crystal	system	theory	remark	result
a-O66.67Hf33.33	substitutional Cl impurity at the O site (ClO), mean over sites, Fermi level at the valence band's top, against Cl2 molecules and O2 molecules	HSE06	this method failed its lab check; a learned potential made the glass	E_f (q = +1) -0.17 eV
amorphous Si73H16B11 at 2.262 g/cm³	-	r2SCAN+rVV10	a learned potential made the glass	harmonic lattice specific heat C_V at 100 K 0.308 kJ/(kg K); harmonic lattice specific heat C_V at 150 K 0.485 kJ/(kg K); harmonic lattice specific heat C_V at 200 K 0.626 kJ/(kg K); harmonic lattice specific heat C_V at 250 K 0.730 kJ/(kg K); harmonic lattice specific heat C_V at 300 K 0.806 kJ/(kg K); harmonic lattice specific heat C_V at 400 K 0.904 kJ/(kg K)